DFT results

| formula | symmetry | system | method | remark | result |
|---|---|---|---|---|---|
| monoclinic Hf$_2$S$_2$SeTe | No. 6 | -0.5% [010] uniaxial strain | PBE+D3(BJ) | doubtful: the average over energy may be far from the value at the Fermi level itself, and can even change the other way | near-Fermi-level density of states (DOS, window half-width ≈ 0.4 eV) 0.328 states/eV per atom |
| Lu2Ni3Si5 | Ibam | +2% uniaxial strain along [010] | DFT-PBE | - | near-Fermi-level density of states (DOS, window half-width ≈ 0.4 eV) 0.277 states/eV per atom; ΔE vs. the undeformed cell 2.646 meV/atom; uniaxial stress (+ tensile, − compressive) 2.824 GPa |
| monoclinic VTiNb$_2$O$_8$ | No. 8 | +0.75% [001] uniaxial strain | DFT (LDA) | - | near-Fermi-level density of states (DOS, window half-width ≈ 0.4 eV) 0.442 states/eV per atom; spin polarization near E$_F$ 46.26 %; maximum atom-resolved spin moment 1.227 Bohr magnetons; ΔE vs. the undeformed cell 0.365 meV/atom; uniaxial stress (+ tensile, − compressive) 1.339 GPa |
| Ta2Mo2S7Se | P3m1 | -0.75% biaxial strain in the (0001) plane | DFT (LDA) | - | near-Fermi-level density of states (DOS, window half-width ≈ 0.4 eV) 0.325 states/eV per atom |
| trigonal Re$_2$Sn$_2$S$_7$Se | No. 156 | - | DFT-PBE | - | near-Fermi-level density of states (DOS, window half-width ≈ 0.4 eV) 0.356 states/eV per atom |
| orthorhombic Ga | No. 64 | - | DFT-PBEsol | - | near-Fermi-level density of states (DOS, window half-width ≈ 0.4 eV) 0.228 states/eV per atom; Drude ħω_p (rms average over x, y and z) 6.346 eV; orientationally averaged ρλ figure of merit 15.01 10⁻¹⁶ Ω m² |
| Hf3W3C5 | Cm | +1.5% biaxial strain in the (001) plane | DFT-PBEsol | - | near-Fermi-level density of states (DOS, window half-width ≈ 0.4 eV) 0.362 states/eV per atom; ΔE vs. the undeformed cell 7.934 meV/atom; ⟨σ$_∥$⟩ (tension positive) 7.038 GPa |
| orthorhombic V$_3$RuO$_8$ | No. 65 | uniaxial [001] strain of -1.5%, laterally clamped | DFT-PBEsol | - | near-Fermi-level density of states (DOS, window half-width ≈ 0.4 eV) 0.540 states/eV per atom; spin polarization near E$_F$ 32.84 %; maximum atom-resolved spin moment 0.449 Bohr magnetons |
| monoclinic Co$_6$Fe$_5$Ti | No. 10 | under +2.25% shear between [001] and [010] | DFT (LDA) | doubtful | near-Fermi-level density of states (DOS, window half-width ≈ 0.4 eV) 1.071 states/eV per atom; spin polarization near E$_F$ -49.05 % |
| monoclinic NbTaN$_2$ | No. 5 | - | DFT (LDA) | - | near-Fermi-level density of states (DOS, window half-width ≈ 0.4 eV) 0.133 states/eV per atom |
| WMo2VS8 | Pm | - | DFT-PBE | - | near-Fermi-level density of states (DOS, window half-width ≈ 0.4 eV) 0.419 states/eV per atom |
| orthorhombic NbIr$_2$RuO$_8$ | No. 35 | - | DFT-PBEsol | - | near-Fermi-level density of states (DOS, window half-width ≈ 0.4 eV) 0.430 states/eV per atom |